Computed values

According to DFT-r2SCAN, LiCu$_{5}$Mg$_{3}$Zn$_{4}$Al$_{4}$Se$_{16}$ in P1, no. 1 has a density of 4.60 g cm⁻³, an energy above the lowest-energy combination of other phases of 36 meV per atom and a cohesive energy E$_{c}$ of 3.51 eV/atom.
At the r2SCAN+rVV10 level, Sc3Li2RbO6 in R3m shows a density of 3.98 g cm⁻³, an energy above the lowest-energy combination of other phases of 50 meV per atom and a cohesive energy E$_{c}$ of 5.97 eV/atom.
At the DFT-r2SCAN level, Sr$_{2}$GeO$_{4}$ in I4/mmm, no. 139 shows a density of 5.70 g cm⁻³, an energy above the lowest-energy combination of other phases of 75 meV per atom and a cohesive energy E$_{c}$ of 5.36 eV/atom.
According to DFT-r2SCAN, Pd$_{7}$BiAs$_{2}$ in I4/mmm, no. 139 has a density of 10.76 g cm⁻³, an energy above the lowest-energy combination of other phases of 21 meV per atom, a cohesive energy E$_{c}$ of 4.00 eV/atom and a Fermi-level density of states of 0.52 per eV per atom.
At the DFT-r2SCAN level, MgZr$_{2}$Ta$_{3}$C$_{6}$ in C2/m, no. 12 shows a density of 9.63 g cm⁻³, an energy above the lowest-energy combination of other phases of 52 meV per atom, a cohesive energy E$_{c}$ of 7.53 eV/atom and a Fermi-level density of states of 0.16 per eV per atom.
At the DFT-r2SCAN level, TaNb$_{11}$Si$_{11}$B in Amm2, no. 38 shows a density of 7.02 g cm⁻³, an energy above the lowest-energy combination of other phases of 76 meV per atom, a cohesive energy E$_{c}$ of 6.26 eV/atom and a Fermi-level density of states of 0.45 per eV per atom.
At the DFT-r2SCAN level, Er$_{2}$Sn$_{2}$SiTe in Cmcm, no. 63 shows a density of 8.06 g cm⁻³, an energy above the lowest-energy combination of other phases of 60 meV per atom and a Fermi-level density of states of 0.41 per eV per atom.
According to r2SCAN+U, Ag$_{8}$Mn$_{7}$PoF$_{48}$ in P1, no. 1 has a density of 4.67 g cm⁻³ and an energy above the lowest-energy combination of other phases of 10 meV per atom.
At the DFT-r2SCAN level, LaMg$_{2}$TaO$_{6}$ in P4$_{2}$/n, no. 86 shows a density of 6.57 g cm⁻³, an energy above the lowest-energy combination of other phases of 39 meV per atom and a cohesive energy E$_{c}$ of 6.49 eV/atom.
According to DFT-r2SCAN, La$_{2}$Ag$_{2}$Ti$_{2}$GeO$_{10}$ in I4/mmm, no. 139 has a density of 6.55 g cm⁻³, an energy above the lowest-energy combination of other phases of 38 meV per atom and a cohesive energy E$_{c}$ of 5.92 eV/atom.
According to r2SCAN+D4, V$_{2}$W$_{2}$O$_{11}$ in P$\bar{1}$, no. 2 has a density of 5.58 g cm⁻³ and an energy above the lowest-energy combination of other phases of 16 meV per atom.
At the DFT-r2SCAN level, Li$_{2}$HgAl$_{2}$S$_{5}$ in C222$_{1}$, no. 20 shows a density of 3.42 g cm⁻³, an energy above the lowest-energy combination of other phases of 49 meV per atom and a cohesive energy E$_{c}$ of 3.74 eV/atom.
At the DFT-r2SCAN level, WO$_{3}$ in P6cc, no. 184 shows a density of 6.73 g cm⁻³, an energy above the lowest-energy combination of other phases of 7 meV per atom and a cohesive energy E$_{c}$ of 6.43 eV/atom. Experimentally, WO3 (P21/c) has a density of 7.16 g/cm³ (crystalline, approximate) and a cohesive energy of 2439.8 kJ/mol (atomisation enthalpy at 298 K).
At the DFT-r2SCAN level, MgZn$_{4}$S$_{5}$ in P3m1, no. 156 shows a density of 3.67 g cm⁻³, an energy above the lowest-energy combination of other phases of 18 meV per atom and a cohesive energy E$_{c}$ of 3.34 eV/atom.
At the r2SCAN+rVV10 level, KBeAlTe$_{3}$ in C2/c, no. 15 shows a density of 4.14 g cm⁻³, an energy above the lowest-energy combination of other phases of 23 meV per atom and a cohesive energy E$_{c}$ of 3.44 eV/atom.
At the DFT-r2SCAN level, LiTlF4 in P63mc shows a density of 6.20 g cm⁻³, an energy above the lowest-energy combination of other phases of 132 meV per atom and a cohesive energy E$_{c}$ of 3.49 eV/atom.
At the DFT-r2SCAN level, ZrW$_{3}$N$_{6}$ in P6$_{3}$/mcm, no. 193 shows a density of 10.14 g cm⁻³, a cohesive energy E$_{c}$ of 6.65 eV/atom and a Fermi-level density of states of 0.16 per eV per atom.
According to r2SCAN+rVV10, PtSeS in P3m1, no. 156 has a density of 8.55 g cm⁻³, an energy above the lowest-energy combination of other phases of 11 meV per atom and a cohesive energy E$_{c}$ of 4.40 eV/atom.
According to DFT-r2SCAN, Zr$_{19}$TiSnSb$_{12}$N$_{3}$ in Cm, no. 8 has a density of 7.59 g cm⁻³, an energy above the lowest-energy combination of other phases of 57 meV per atom, a cohesive energy E$_{c}$ of 5.42 eV/atom and a Fermi-level density of states of 0.54 per eV per atom.
At the r2SCAN+rVV10 level, OsIr$_{2}$ in P3$_{1}$12, no. 151 shows a density of 22.69 g cm⁻³, an energy above the lowest-energy combination of other phases of 11 meV per atom, a cohesive energy E$_{c}$ of 7.92 eV/atom and a Fermi-level density of states of 0.77 per eV per atom.
At the DFT-r2SCAN level, Th4Os3 in I-43d shows a density of 14.37 g cm⁻³, an energy above the lowest-energy combination of other phases of 52 meV per atom, a cohesive energy E$_{c}$ of 7.18 eV/atom and a Fermi-level density of states of 0.21 per eV per atom.
At the DFT-r2SCAN level, La$_{4}$Pd$_{6}$O$_{19}$ in I23, no. 197 shows a density of 6.86 g cm⁻³, an energy above the lowest-energy combination of other phases of -28 meV per atom, a cohesive energy E$_{c}$ of 4.91 eV/atom and a Fermi-level density of states of 0.40 per eV per atom.
According to DFT-r2SCAN, RhAuCd2 in P4/mmm has a density of 12.61 g cm⁻³, a cohesive energy E$_{c}$ of 2.99 eV/atom and a Fermi-level density of states of 0.205 per eV per atom.
At the DFT-r2SCAN level, Y$_{9}$Hf$_{10}$N$_{20}$ in P$\bar{1}$, no. 2 shows a density of 9.30 g cm⁻³, an energy above the lowest-energy combination of other phases of 61 meV per atom, a cohesive energy E$_{c}$ of 6.95 eV/atom and a Fermi-level density of states of 0.17 per eV per atom.